Computed values

## AgPd4 in Immm
DFT-r2SCAN results
nearest neighbours (Pd–Pd): 2.75 Å
nearest neighbours (Ag–Ag): 2.79 Å

## NaNO2 in Imm2
DFT-r2SCAN results
nearest neighbours (N–O): 1.26 Å
nearest neighbours (Na–O): 2.44 Å

## InBiO3 in C2/c
DFT-r2SCAN results
nearest neighbours (In–O): 2.13 Å
nearest neighbours (Bi–O): 2.16 Å

## HgK2RbF6 in P21/c
DFT-r2SCAN results
nearest neighbours (Hg–F): 2.10 Å
nearest neighbours (K–F): 2.57 Å
nearest neighbours (Rb–F): 2.71 Å

## Cs3KSe4 in Immm
r2SCAN+rVV10 results
nearest neighbours (Se–Se): 2.39 Å
nearest neighbours (K–Se): 3.16 Å
nearest neighbours (Cs–Se): 3.61 Å

## VAlEu3S7 in P63
DFT-r2SCAN results
nearest neighbours (Al–S): 2.22 Å
nearest neighbours (V–S): 2.42 Å
nearest neighbours (Eu–S): 2.82 Å

## NpLa2K3S6 in C2/m
r2SCAN+rVV10 results
nearest neighbours (Np–S): 2.85 Å
nearest neighbours (La–S): 2.90 Å
nearest neighbours (K–S): 3.20 Å

## Cu4Pd in I4/m
DFT-r2SCAN results
nearest neighbours (Cu–Cu): 2.52 Å
nearest neighbours (Pd–Cu): 2.59 Å